First-principles data

crystal	space group	theory	result
AuCaSi	Imm2	r2SCAN	stiffness coefficient c44 49.4 GPa; stiffness coefficient c55 64.7 GPa; stiffness coefficient c66 43.3 GPa
BaCu2Sb3	I4/mmm	r2SCAN+rVV10	width of the energy range where the principal components of Re ε differ in sign 0.47 eV; mean imaginary part of the interband dielectric function from 800 to 2500 nm 19
SiW2	I4/mcm	r2SCAN	orbital-resolved DOS at EF for W 5d (eV⁻¹ per W atom) 0.72; orbital-resolved DOS at EF for Si 3p (eV⁻¹ per Si atom) 0.078
ScHfIr	Pnma	r2SCAN	average Bader volume of Sc 11.7 Å^3; average Bader volume of Hf 15.5 Å^3; average Bader volume of Ir 32.8 Å^3
NiP3Si2	Imm2	r2SCAN	absorptive part of the interband relative permittivity at 3 eV 20; absorptive part of the interband relative permittivity at 5 eV 9.0
Hf2Zr	Cmcm	r2SCAN	compression modulus 106 GPa
Ba3Pd3Sr2	Cm	r2SCAN	calculated band-gap energy 0.00 eV
Co4Ni3O12Y	Im-3	r2SCAN+U	n-type DOS effective mass 5.2 mₑ; effective DOS Nc (T = 300 K) 2.9e+20 cm^-3; CB1–CB2 separation within the CBM spin channel 0.01 eV; separation between the spin-up and spin-down conduction band minima 0.02 eV; effective mass of holes 3.8 mₑ; hole density-of-states effective mass 7.1 mₑ